Compound & Space group & Method & Remark & Energy of mixing from NaSr4B3N6 and NaPb4B3N6 in the Im-3m structure [meV/atom] \\
\hline
Pb$_3$SrNaB$_3$N$_6$ & R$\bar{3}$m & DFT (PBEsol) & doubtful: the cell and its end members may not have kept one structure & -6.366 \\